{"compound": "intermetallic AgCu2Al2(100)", "space_group": "P4/mbm", "system": "10.7 Å thick", "method": "DFT (LDA)", "density of states within about 0.2 eV of the Fermi level [states/eV per atom]": 0.240}